| crystal | symmetry | case | method | result |
|---|---|---|---|---|
| La2ZnVO6(11-20) | #148 | 5.6-Å-thick slab | hybrid DFT (HSE06) | mean distance to the nearest neighbour 1.953 Å; distance between the film's outermost nuclei 5.151 Å; shortest distance between two atoms 1.691 Å |
| Ag2CdSiS3Te(010) | #8 | 3.9-Å-thick slab | hybrid DFT (HSE06) | mean distance to the nearest neighbour 2.350 Å; distance between the film's outermost nuclei 3.456 Å; shortest distance between two atoms 2.154 Å |
| Re2SSe2Te | #2 | ultrathin sheet, thickness of 2 layers | HSE06+D3 | mean distance to the nearest neighbour 2.429 Å; height between the outermost atoms 9.965 Å; mean spacing of the layers 6.561 Å |
| In3Ga2As2Sb3 | I-4m2 | (100) surface, 6.6 Å film | DFT (r2SCAN) | mean distance to the nearest neighbour 2.646 Å; distance between the film's outermost nuclei 5.190 Å; shortest distance between two atoms 2.449 Å |
| YCu2Zn(100) | #62 | 3.4-Å-thick slab | DFT (r2SCAN) | mean distance to the nearest neighbour 2.519 Å; distance between the film's outermost nuclei 3.109 Å; shortest distance between two atoms 2.368 Å |
| V8Pt | I4/mmm | (101) surface, 5.7 Å film | DFT (r2SCAN) | mean distance to the nearest neighbour 2.422 Å; distance between the film's outermost nuclei 4.400 Å; shortest distance between two atoms 2.373 Å |
| Ta2VO6 | P-31m | (11-20) surface, 5.2 Å film | DFT (r2SCAN) | mean distance to the nearest neighbour 1.891 Å; distance between the film's outermost nuclei 4.689 Å; shortest distance between two atoms 1.851 Å |
| Ti6Ni2N | C2/m | (100) surface, 5.0 Å film | DFT (r2SCAN) | mean distance to the nearest neighbour 2.224 Å; distance between the film's outermost nuclei 5.161 Å; shortest distance between two atoms 2.058 Å |
| Rb2MgClBr3 | Immm | (100) surface, 10.0 Å film | hybrid DFT (HSE06) | mean distance to the nearest neighbour 2.827 Å; distance between the film's outermost nuclei 7.885 Å; shortest distance between two atoms 2.423 Å |
| NaCrSe2 | R3m | (11-20) surface, 5.6 Å film | DFT (r2SCAN) | mean distance to the nearest neighbour 2.563 Å; distance between the film's outermost nuclei 4.112 Å; shortest distance between two atoms 2.422 Å |
| RuNiCuAl2(110) | #107 | 6.3-Å-thick slab | DFT (r2SCAN) | mean distance to the nearest neighbour 2.465 Å; distance between the film's outermost nuclei 4.261 Å; shortest distance between two atoms 2.371 Å |
| FeGe2 | - | (100) slab, roughly 9 Å in thickness, outermost Ge sites occupied by Si | DFT-PBEsol | mean distance to the nearest neighbour 2.346 Å; height between the outermost atoms 7.214 Å; distance from a replaced site to the nearest atom of the rest of the film 2.253 Å |
| CsSrBr3(10-11) | #148 | 13.4-Å-thick slab | hybrid DFT (HSE06) | mean distance to the nearest neighbour 3.113 Å; distance between the film's outermost nuclei 13.05 Å; shortest distance between two atoms 2.895 Å |
| ScGeTe | - | (100) film, about 10 Å thick (on the ordered crystal's own axes), with S for the outermost Te | DFT-PBEsol | mean distance to the nearest neighbour 2.654 Å; height between the outermost atoms 7.791 Å; distance from a replaced site to the nearest atom of the rest of the film 2.517 Å |
| Ga2AlP3 | Cc | (010) surface, 5.8 Å film | hybrid DFT (HSE06) | mean distance to the nearest neighbour 2.339 Å; distance between the film's outermost nuclei 4.260 Å; shortest distance between two atoms 2.321 Å |
| TaNb4 | I4/m | (001) surface, 4.9 Å film | DFT (r2SCAN) | mean distance to the nearest neighbour 2.721 Å; distance between the film's outermost nuclei 2.857 Å; shortest distance between two atoms 2.717 Å |